| formula | space group | system | functional | remark | result |
|---|---|---|---|---|---|
| Y-Tl compound Y3Tl | R-3m | substitutional Hg on the Tl site, (111)-oriented, in-plane biaxial strain of +0.75%, 1 of 9 sites doped | SOGGA | - | density of states N(E) averaged over approximately EF ± 0.4 eV 1.226 states/eV per atom |
| Mg5Ta3N8 (magnesium tantalum nitride) | R-3m | neutral Mg vacancy defect (site 2 of 3), 32 atoms per supercell | HSE06 hybrid DFT | - | density of states N(E) averaged over approximately EF ± 0.4 eV 0.000 states/eV per atom |
| Nb-Ir-Ni compound NbIrNi4 | F-43m | neutral Nb vacancy defect, 24 atoms per supercell | r2SCAN meta-GGA | - | density of states N(E) averaged over approximately EF ± 0.4 eV 1.112 states/eV per atom; spin polarisation in the vicinity of the Fermi level -40.22 %; cell spin magnetic moment 8.11 μB; largest on-site spin moment 0.527 μB |
| Sc2Rh5B2Si | P4/mbm | substitutional Bi on the Si site, site fraction 1/4 | r2SCAN+SOC | - | density of states N(E) averaged over approximately EF ± 0.4 eV 0.250 states/eV per atom |
| LiBa2RuO6 (lithium barium ruthenium oxide) | Fm-3m | substitutional Sr on the Ba site, site fraction 1/8 | r2SCAN meta-GGA | - | density of states N(E) averaged over approximately EF ± 0.4 eV 0.375 states/eV per atom; spin polarisation in the vicinity of the Fermi level 73.06 %; cell spin magnetic moment 3.963 μB; largest on-site spin moment 0.606 μB |
| Sc-Cu-Ga compound Sc2Cu3Ga | R-3m | substitutional Si on the Ga site, site fraction 1/4 | HSE06 hybrid DFT | - | density of states N(E) averaged over approximately EF ± 0.4 eV 0.476 states/eV per atom |
| Hf3Co2Cu3 | P-62m | - | r2SCAN+rVV10 | - | density of states N(E) averaged over approximately EF ± 0.4 eV 0.699 states/eV per atom |
| TiMoS3Se | R3m | - | GFN1-xTB (tight binding) | doubtful: it relaxed to a cell whose proportions differ from the given one's by over 8% | density of states N(E) averaged over approximately EF ± 0.4 eV 0.603 states/eV per atom |
| Cu2HfP2 | P-3m1 | - | DFT (PBEsol) | - | density of states N(E) averaged over approximately EF ± 0.4 eV 0.159 states/eV per atom |
| Pd7ZnSb2As2 | C2/m | Ga substituting for Zn, 1 in 4 | HSE06 hybrid DFT | - | density of states N(E) averaged over approximately EF ± 0.4 eV 0.322 states/eV per atom |
| ordered Sr0.375Ca0.625 | R-3m | neutral Sr vacancy defect (next to 3 Ca and 9 Sr), 32 atoms per supercell | r2SCAN+D3(BJ) | - | density of states N(E) averaged over approximately EF ± 0.4 eV 1.120 states/eV per atom |
| HfZrNbN3 (hafnium zirconium niobium nitride) | P-6m2 | substitutional W on the Hf site, site fraction 1/8 | r2SCAN+SOC | - | density of states N(E) averaged over approximately EF ± 0.4 eV 0.269 states/eV per atom |
| Ca-Ag-Zn compound CaAg2Zn2 | I4/mmm | - | optB86b-vdW | - | density of states N(E) averaged over approximately EF ± 0.4 eV 0.437 states/eV per atom |
| Ba3Zr2TaO9 (barium zirconium tantalum oxide) | P-3m1 | substitutional Hf on the Zr site, site fraction 1/4 | DFT (PBEsol) | - | density of states N(E) averaged over approximately EF ± 0.4 eV 0.181 states/eV per atom |
| W-Mo-Al compound WMo2Al | Fm-3m | - | WC | - | density of states N(E) averaged over approximately EF ± 0.4 eV 0.855 states/eV per atom |
| Sr2AuAl7 | P4mm | neutral Sr interstitial, 40-atom cell | OFR2 | - | density of states N(E) averaged over approximately EF ± 0.4 eV 0.301 states/eV per atom |
| Zr2Pd9Ge (zirconium palladium germanide) | P4/mmm | substitutional Ti on the Zr site, site fraction 1/4 | r2SCAN+rVV10+SOC | - | density of states N(E) averaged over approximately EF ± 0.4 eV 0.242 states/eV per atom |
| La-Ag-In-Al compound La2Ag3InAl4 | P-4m2 | neutral Ag vacancy defect (5-fold site), 30 atoms per supercell | HSE06 hybrid DFT | - | density of states N(E) averaged over approximately EF ± 0.4 eV 0.400 states/eV per atom |
| Sc3SiS2 | Immm | neutral S self-interstitial, 30 atoms per supercell | r2SCAN meta-GGA | - | density of states N(E) averaged over approximately EF ± 0.4 eV 0.337 states/eV per atom |
| Cu-Sn compound Cu3Sn | P63/mmc | substitutional As on the Cu site, site fraction 1/18 | SOGGA | - | density of states N(E) averaged over approximately EF ± 0.4 eV 0.286 states/eV per atom |
| Ba3ScNb2O9 (barium scandium niobium oxide) | P-3m1 | neutral Ba vacancy defect (site 2 of 2), 45 atoms per supercell | MS-PBEl | doubtful: the average over energy may be far from the value at the Fermi level itself, and can even change the other way | density of states N(E) averaged over approximately EF ± 0.4 eV 0.156 states/eV per atom |
| Ti5TaC5 (titanium tantalum carbide) | P-1 | neutral Ta on the Ti site (site 2 of 3), 33 atoms per supercell | HSE12s | doubtful: the average over energy may be far from the value at the Fermi level itself, and can even change the other way | density of states N(E) averaged over approximately EF ± 0.4 eV 0.287 states/eV per atom |
| BaCaMn2O5 (barium calcium manganese oxide) | P4/mmm | substitutional Na on the Ca site, site fraction 1/4 | DFT (PBEsol) | not the ground state | density of states N(E) averaged over approximately EF ± 0.4 eV 0.267 states/eV per atom; spin polarisation in the vicinity of the Fermi level 21.34 %; cell spin magnetic moment 30.52 μB; largest on-site spin moment 3.130 μB |
| Fe-Co-Pd compound Fe3Co5Pd2 | P3m1 | substitutional Al on the Fe site (site 3 of 3), Al doping level: 11.1% | SOGGA | doubtful: the cells may differ in a second way, such as a distortion that only some of them made, so their differences needn't come from the stated change | density of states N(E) averaged over approximately EF ± 0.4 eV 1.128 states/eV per atom; spin polarisation in the vicinity of the Fermi level -60.25 %; cell spin magnetic moment 47.39 μB; largest on-site spin moment 2.706 μB |